PET-OMat-S (machine-learned potential) gives Zn2Pb3S3Se2 (#166) a formation energy of -0.47 eV per atom. AM05 predicts that LuCuO2 (#166) (remark: doubtful: it includes the strain energy of another functional's geometry) has a formation energy of -2.41 eV per atom.